compound; space group; system; theory; remark; result
Ru(0001), with a full layer of H in fcc hollows; -; "surface Ru atom (bonded to 4 H and 9 Ru; 0.1 Å above the adsorbate-free surface's top heavy atom) beside intact adsorbed SO2, coverage 0.99 per nm²"; r2SCAN ΔSCF on r2SCAN+rVV10 geometries; a bond of the surface opens; "Ru 3d5/2 core-level binding energy (CLBE, Fermi-level reference, aligned to one measured peak) 279.96 eV; ΔBE(Ru 3d5/2) vs. the substrate peak -0.04 eV; Ru 3d5/2 initial-state shift vs. the substrate line -0.17 eV; final-state component of the Ru 3d5/2 CLS (referenced to the substrate line) 0.13 eV"
6-layer WS2 with stacking order AbA-CaC-AbA-BcB-CaC-AbA; -; atomic planes listed from the bottom, A/B/C for anions and a/b/c for cations; HSE06 on r2SCAN+rVV10 geometries; not checked against measurements; calculated E_gap 1.6 eV
the reaction MoO2Br2* + SiH3* → MoO2Br* + SiH3Br* on Mo/Si-terminated tetragonal MoSi2(110); -; -; RPBE//rev-vdW-DF2; close to its periodic image, so may depend on the cell's size; transition-state energy relative to the separately adsorbed reactants 0.59 eV
individual Mn atom on the (100) surface of Ir; -; -; r2SCAN+rVV10; -; "shortest distance to an Ir atom at the transition state of the lowest-barrier hop 2.47 Å; transition-state height above the clean surface's topmost atom, for the lowest-barrier hop 2.04 Å; Bader charge at the transition state of the lowest-barrier hop 0.82 e; size of the adatom's Hirshfeld spin moment at the activated state of the easiest hop 4.60 Bohr magnetons"
α-quartz silicon(IV) oxide; P3221; Ga(Si)–Li(i), charge -1, spin 1/2, about C1 symmetry, nucleus: O with 1 Si at 1.57 Å and 1 Ga at 1.88 Å, 1.88 Å from the atom with the most spin; r2SCAN on HSE06 geometries; this charge is never the stable one; Voronoi atomic spin population ρ 0.128 electrons
α-aluminum(III) oxide; R-3c; F(O)–La(Al), charge 0, spin 1/2, about C1 symmetry, nucleus: La with 9 O at 2.15 to 3.05 Å and 1 F at 2.22 Å, part of the defect, 3.09 Å from the atom with the most spin; HSE06; "this charge is never the stable one; the isotropic part lacks core polarization"; "smallest-magnitude principal value of the ¹³⁹La hyperfine tensor 319 MHz; middle eigenvalue of the ¹³⁹La hyperfine interaction tensor (ordered by absolute value) 329 MHz; principal ¹³⁹La hyperfine coupling of largest magnitude 438 MHz"
oxygen vacancy with 2 incorporated hydrogen atoms near the interface of amorphous La2O3 on amorphous SiO2; -; at a depth of 6.0 Å in amorphous SiO2 from interface 1; HSE06; "one site in one model; the passivant doesn't stay bonded at the defect; includes a wider rearrangement of the stack; an unsure charge correction; not checked against measurements"; interstitial-H binding energy (positive if bound) relative to 2 separate H_i 3.5 Å into amorphous SiO2, Fermi energy at the a-La2O3 VBM -1.56 eV
beta-Ga2O3; C2/m; C on O's site next to a vacancy of O, on the O site with 4 Ga neighbours at a mean 2.01 Å and the O site with 3 Ga neighbours at a mean 1.87 Å, net spin 1 μB at charge +3 and 0 μB at charge +2; DD-r2SCAN; "one charge is never the lowest (negative U); the pair isn't bound at some charges; such values missed their lab check"; "vertical emission energy for radiative capture of an electron by the defect in charge state +3 2.25 eV; vertical photoionization energy for electron emission from charge state +2 4.89 eV"
threefold-coordinated C atom (Si_3≡C•) near the interface of SiO2 on polar 4H-SiC faces; -; 0.8 Å into the 4H-SiC from interface 2, the C face, (000-1), of 4H-SiC against SiO2, total charge +1, reaction: among the atoms of C-H + H in a bond of the channel, a step that breaks C-H and Si-H and forms C-H and C-Si; HSE06; "one path at one site in one model; the products have a lower arrangement; this method missed its lab check"; EFS − EIS 0.04 eV
amorphous 3:1:1 indium-gallium-zinc oxide; -; "In atom (bonded to 4 O and 1 H; to 6 O without the defect; 1.86 Å from the defect) at interstitial H (charge -1; as H on metal; nearest metals Zn at 1.6 Å, In at 1.9 Å, In at 3.0 Å, In at 3.4 Å and In at 3.5 Å)"; LAK on r2SCAN geometries; "such values missed their lab check, which had only other elements; a learned potential made the glass; usually not the lowest form at this charge"; QCC C_Q for In-115 271 MHz
HfC; Fm-3m; Cl migration by the interstitial mechanism, at rest Cl takes a site of C and pushes that atom out; r2SCAN+rVV10 on rescaled r2SCAN geometries; "not checked against measurements; a lower path may have been missed"; "migration energy for three-dimensional diffusion excluding zero-point energy 5.39 eV; migration energy Em for three-dimensional diffusion including r2SCAN ZPE 5.39 eV"
dipalladium silicide; P-62m; Ir(i) diffusion; RPBE on r2SCAN geometries; not checked against measurements; energy of the true interstitial relative to the lowest-energy configuration, in which it occupies a host site 0.28 eV
amorphous GeSe; -; reaction Ge-Ge + HF → Ge-F + H-Ge of one molecule with one Ge-Ge bond, at one 2.5 Å bond picked for a low product, with the attacked Ge bonded to 3 Se and 1 Ge, and the leaving Ge to 4 Ge at angles of 82°, 107° and 112° to the bond; r2SCAN+rVV10; "barely checked against measurements; a learned potential made the glass; probably about 0.2 eV too low, to judge by coupled cluster on molecules"; "transition-state energy relative to the gas-phase molecule and pristine glass 1.22 eV; Ea (from the molecule's lowest state next to the bond) 1.17 eV"
Zn3MgSe4; P-43m; Co(Mg), ordered alloy, under the most favorable growth conditions for the defect, Δμ_Co = -0.13 eV and Δμ_Mg = -2.42 eV relative to the elemental phases; r2SCAN with HSE06 band edges; "not converged with the cell's size; not checked against measurements"; E_form at the VBM (q = +1) -0.09 eV
Zr–N bond scission in ZrF3-NH2 (oxidized Zr nitride surface cluster) by aqueous H2O2 with retention of the O–O bond; -; explicit solvation by 3 further H2O, 1 mol dm⁻³ etchant, mechanism in which the metal first coordinates the new ligand; LC-ωPBE-D3(BJ)/SMD//B3LYP-D4; "this method missed its lab check; the change with temperature is unreliable; the metal has fewer neighbors than in many solids, so may react far more easily than its film; the metal may hold too few waters; ωB97M-V's barriers on metals are below measured ones"; decadic logarithm of the Eyring–Polanyi rate per bond in s⁻¹ at 80 °C with etchant at 1 mol dm⁻³ 4.6
the product complex of the gas-phase ligand exchange In(C2H5)F2 + Zn(C2H5)2 → In(C2H5)2F + Zn(C2H5)F; -; singlet; ωB97X-D3(BJ); -; "d(Zn–F) for the bond formed by the reaction 1.95 Å; MBO of the Zn–F bond that forms in the reaction 0.43"
amorphous ternary oxide containing indium and zinc in a mole ratio of 2 to 1; -; "In atom (neighbours O at 2.05, 2.09, 2.18, 2.29 and 2.34 Å; nearest metal In at 3.20 Å; 2.47 Å from the defect) at an O vacancy (charge +2; the missing O was bonded to 4 In and 1 Zn; nearest metals In at 2.3 Å, In at 2.3 Å, Zn at 2.4 Å, In at 2.4 Å and In at 2.5 Å)"; r²SCAN; "not checked against measurements; a learned potential made the glass; without the cell's charged background, about 0.2 eV higher per unit of positive charge; with the core hole its sign may differ"; "In 1s BE shift (initial state only) vs. mean In BE of the defect-free film 0.78 eV; initial-state In 1s core-level shift (CLS) from the same atom's binding energy in the pristine structure 0.90 eV"
NH2/NH-terminated β-Si3N4(10-10) (4.5 NH2/nm², 4.5 NH/nm²); -; "etch step (*N)2SiF2 + HCl(g) → (*N)SiClF2 + *NH (HCl breaking the Si-N back bond; once the site has reacted with 1 HF), cell area 1.32 nm²"; HSE06-D3(BJ)//r2SCAN+rVV10; "r2SCAN+rVV10 missed its lab check on barriers; a higher saddle may lie on the way; the saddle covers only a later part of the step"; ΔE‡ measured from the separated reactants 1.16 eV
MgO; Fm-3m; Cu on Mg's site, net spin 2 μB at charge +1 and 1 μB at charge 0; HSE06; such values missed their lab check; FWHM at 0 K of the luminescence from electron capture by a centre of charge +1 0.72 eV
amorphous ternary oxide containing indium and gallium in a mole ratio of 2 to 1; -; "In atom (bonded to 6 O; 2.38 Å from the defect) at interstitial H (charge -1; as a hydroxyl; nearest metals In at 2.1 Å, In at 2.4 Å, In at 2.4 Å, In at 2.7 Å and In at 2.8 Å)"; HSE06 on r2SCAN geometries; "such values missed their lab check, which had only other elements; a learned potential made the glass; the structure isn't a minimum in HSE06; it may ionize in a larger cell; metals trap two of the electrons, and in HSE06 such forms are almost never as stable as charge +1; the sign means little, as η is near 1"; QCC C_Q for In-115 160 MHz
PtSSe-on-PtS2 bilayer, AbC BcA stacked, with the PtSSe layer ordered Se-Pt-S upward; -; stacking sequence read from the bottom up, capital letters denote anions, lattice-matched by strain; rev-vdW-DF2 with spin-orbit coupling; not checked against measurements; "valence band edge relative to the vacuum level above the top surface (at 0.27 of the distance from Γ to M) -6.336 eV; layer 1 contribution to the VBM (layers counted from the bottom) 10 %; layer 2 contribution to the VBM (layers counted from the bottom) 90 %; energy of the conduction band bottom at 0.50 of the Γ-to-M distance, measured from the vacuum level above -5.421 eV; layer-projected weight of the conduction band minimum (CBM) on layer 1 from the bottom 78 %; layer-projected weight of the conduction band minimum (CBM) on layer 2 from the bottom 22 %"
sinoite (disilicon dinitride oxide); -; Ge(Si), overall spin moment 1 μB when the defect charge is -1, 0 μB when it is -2; HISS; "one charge is never the lowest (negative U); it has rearranged away from the named sites; the same atoms are lower as another defect; such values missed their lab check"; "vertical photoionization energy for electron emission from charge state -2 4.24 eV; vertical luminescence energy for valence-band hole capture, initial defect charge -2 3.19 eV"
the reaction N2H4* → NH2NH* + H* on Mo(110) precovered with 1.1 PhMe per nm²; -; 1.75 nm² cell; RPBE//rev-vdW-DF2; any barrier to entering the layer is left out; transition-state energy referenced to the vapor-phase reactant -0.11 eV
wurtzite AlN; P63mc; B on Al's site next to O on N's site, charge 0, spin 1/2, about Cs symmetry, nucleus: Al with 4 N at 1.87 to 1.92 Å, 3.09 Å from the atom with the most spin, mean of 2 alike; DD-PBE0 on HSE06 geometries; the sign means little, as η is near 1; aluminum-27 nuclear quadrupole coupling eQV_zz/h -2.40 MHz